Within r2SCAN+U, CaCuMg14O16 (space group Pmmm) is found to have an average partial charge on calcium by Bader partitioning of 1.47 e, an average partial charge on copper by Bader partitioning of 1.16 e, an average partial charge on magnesium by Bader partitioning of 1.74 e and an average partial charge on oxygen by Bader partitioning of -1.69 e.
Within r2SCAN+rVV10, C8H6Br2O (space group P2_12_12_1, No. 19) is found to have an average partial charge on carbon by Bader partitioning of 0.10 e, an average partial charge on hydrogen by Bader partitioning of 0.11 e, an average partial charge on oxygen by Bader partitioning of -1.20 e and an average partial charge on bromine by Bader partitioning of -0.10 e.
Within r2SCAN+rVV10, Ca2BiAt (space group R-3m, No. 166) is found to have an average partial charge on calcium by Bader partitioning of 1.42 e, an average partial charge on bismuth by Bader partitioning of -1.98 e and an average partial charge on astatine by Bader partitioning of -0.87 e.
P4S7 (space group P21/c) was studied in r2SCAN+rVV10, where its average partial charge on phosphorus by Bader partitioning equals 1.16 e and its average partial charge on sulfur by Bader partitioning equals -0.66 e.